First-principles data

Crystal  Space group  Theory  Volume [Å³ per atom]
tetragonal AlTa₃N₆  P4̄m2  r2SCAN  11.4